## CdCu$_2$GeSe$_3$Te (Cm), under uniaxial strain of +0.5% in the [010] direction
evGW@r²SCAN results
calculated band gap: 0.26 eV

## ZrLi$_2$KCsS$_4$ (P2)
r²SCAN results
calculated band gap: 3.41 eV

## In$_4$TaHf (P4/mmm), biaxial ε$_∥$ = +1%, (001) plane
HISS+SOC results
calculated band gap: 0.00 eV

## IrSi (P2$_1$/c)
HSE12s results
calculated band gap: 0.00 eV

## Zn8SeTe7 (P3m1)
HSE06 results
calculated band gap: 1.65 eV

## Cd$_4$BeSTe$_4$ (Imm2)
HSE06 results
calculated band gap: 1.45 eV

## PtSiO$_3$ (C2/m)
WC results
calculated band gap: 1.05 eV

## CaBa$_2$C$_3$N$_6$ (C2/m)
HSE06 results
calculated band gap: 4.27 eV

## Ru$_2$W (P$\bar{1}$)
HSE06 results
calculated band gap: 0.00 eV

## CaHe$_2$SnF$_6$ (Fm$\bar{3}$m)
PBEsol results
calculated band gap: 5.88 eV

## YTlGeI6 (P312)
MS-PBEl results
calculated band gap: 3.00 eV

## SrMg4Sc (F-43m), +0.8% uniaxial strain along [110]
r²SCAN+D3(BJ) results
calculated band gap: 0.00 eV

## SiH (R$\bar{3}$m)
rev-vdW-DF2 results
calculated band gap: 2.07 eV

## NiSi$_2$ (Fm$\bar{3}$m), biaxial ε$_∥$ = -1%, (001) plane
WC results
calculated band gap: 0.00 eV

## Ca$_4$TeO$_3$ (Pm$\bar{3}$m)
SOGGA results
calculated band gap: 2.13 eV

## ZnPb3O4 (Pmm2)
HSE06 results
calculated band gap: 2.51 eV